Simulation summary

Calculations on a freestanding rutile-type GeO2 (P42/mnm) nanosheet with (110) faces and a thickness of 4 cation layers (2×1 slab, coverage of 1 NH3 per 36 Å² on each face) with r²SCAN+rVV10 (remark: not checked against measurements) yield a mean bond length of NH3 bound to 1 cation (at the surface) of 2.05 Å, a mean Bader charge of NH3 bound to 1 cation (at the surface) of 0.17 e, a mean bond length of O bound to 2 cations (at the surface) of 1.82 Å, a mean Bader charge of O bound to 2 cations (at the surface) of -1.26 e, a mean bond length of O bound to 3 cations (at the surface) of 1.90 Å and a mean Bader charge of O bound to 3 cations (at the surface) of -1.29 e.